HISS run on vacant O site near the boundary between non-crystalline SiO₂ and non-crystalline InGaZnO₄, within non-crystalline InGaZnO₄, 6.4 Å from interface no. 1 (remark: one site in one model; shallow levels aren't counted; a nearby site is lower; a lower state of another sort isn't counted; a lower structure may be missing) finished: stable charge with the Fermi level at the VBM of amorphous InGaZnO4 = 2 e, stable charge with the Fermi level at the CBM of amorphous InGaZnO4 = 0.00 e
r2SCAN meta-GGA run on O vacancy decorated with NH near the interface of amorphous Al₂O₃ on amorphous InGaZnO₄, within non-crystalline InGaZnO₄, 0.2 Å from interface no. 1 (remark: one site in one model; shallow levels aren't counted; the passivant doesn't stay bonded at the defect; includes a wider rearrangement of the stack) finished: stable charge with the Fermi level at the VBM of amorphous InGaZnO4 = 4 e, stable charge with the Fermi level at the CBM of amorphous InGaZnO4 = 0.00 e